Calculated properties

According to DFT-r2SCAN, an In atom (bonded to 5 O; 3.06 Å from the defect) at an O vacancy (charge 0; the missing O was bonded to 1 In, 1 Ga and 1 Zn; nearest metals Zn at 1.7 Å, In at 1.7 Å, Ga at 2.8 Å, In at 3.1 Å and Ga at 3.3 Å) in low-density amorphous InGaZnO₄ (5.24 g/cm³) (remark: not checked against measurements; a learned potential made the glass; with the core hole its sign may differ) has an In 1s XPS binding energy shift (initial-state approximation) referenced to the mean of all In sites in the defect-free film of 0.01 eV and an In 1s binding energy shift in the initial-state approximation, relative to the same atom without the defect of 0.06 eV.